Calculated properties

We ran r²SCAN+D3(BJ)-ATM on a (001) slab of SrSeO4 (space group #63) (thickness t = 11.3 Å) and found that its ionization energy is 7.57 eV. When Ga substituting for B in Pd2B (space group Pnnm) (1 in 8) is calculated with r2SCAN, the cell parameter a is 4.654 Å, the b lattice parameter is 5.319 Å, the unit-cell edge length c is 3.210 Å, the average distance from the dopant site to its 6 nearest neighbors is 2.385 Å and the relative change in mean atomic volume is 4.406 %. When Ir substituting for Nb in L12 NbRu3 (space group Pm-3m) (1 in 8) is calculated with PBEsol, the density of states N(E) averaged over approximately EF ± 0.4 eV is 1.038 states/eV per atom. When strontium at a substitutional site (Sr_Ti) (11-fold site) in omega-phase Ti (1/36 substitution) is calculated with r2SCAN, the density of states N(E) averaged over approximately EF ± 0.4 eV is 1.073 states/eV per atom. We ran optPBE-vdW on a (110) film of Y5RuCu4 (about 7 Å thick, with Au for the outermost Cu) and found that its density of states N(E) averaged over approximately EF ± 0.2 eV is 0.818 states/eV per atom. When NbMoW5 intermetallic (space group #8) is calculated with r2SCAN, the D_calc is 16.27 g/cm^3, the mean distance to the closest neighbouring atom is 2.736 Å, the average distance from Mo to its 8 nearest neighbors is 2.753 Å and the average distance from W to its 8 nearest neighbors is 2.758 Å. When ZrPd3Ge3Si (space group #6) is calculated with PBEsol, the density of states N(E) averaged over approximately EF ± 0.4 eV is 0.459 states/eV per atom. When a (11-20) slab of strontium ruthenium aluminum oxide SrRuAlO6 (space group #149) (thickness t = 5.0 Å) is calculated with PBEsol, the electron affinity is 6.02 eV. We ran r²SCAN+rVV10 on neutral interstitial copper (Cu_i) in TaWSe3Te (space group #44) (calculated in a cell of 24 atoms) and found that its density of states N(E) averaged over approximately EF ± 0.4 eV is 0.258 states/eV per atom. When a (010) slab of potassium strontium zinc sulfide K2SrZn2S4 (space group #12) (thickness t = 8.0 Å) is calculated with HSE06, the calculated energy band gap is 2.35 eV. We ran HISS on the (110) surface of NaTaN2 (space group I-42d) (11.3 Å film) and found that its calculated lowest direct bandgap is 2.565 eV. We ran PBEsol+SOC on a (100) slab of YTi2Ga2 intermetallic (space group #139) (thickness t = 4.0 Å) and found that its work function is 3.79 eV. We ran r2SCAN on chalcopyrite ZnSnN2 and found that its average volume per atom is 13.5 Å^3/atom. When Al substituting for Si in CuGaSiO4 (space group I212121) (1 in 4) is calculated with sX-LDA, the calculated ε(lowest unoccupied) − ε(highest occupied) is 2.169 eV, the total magnetic moment per cell is 1 μB and the largest atomic spin magnetic moment is 0.453 μB. When lead substituting for silicon (Pb_Si) (4-fold site) in lanthanum platinum aluminum silicide La2Pt4AlSi3 (space group #21) (1/9 substitution) is calculated with r²SCAN+rVV10, the density of states N(E) averaged over approximately EF ± 0.4 eV is 0.483 states/eV per atom. We ran r²SCAN+SOC on a (11-20) slab of Ga3Al2PSb4 (space group #160) (thickness t = 8.5 Å) and found that its electron affinity is 4.00 eV.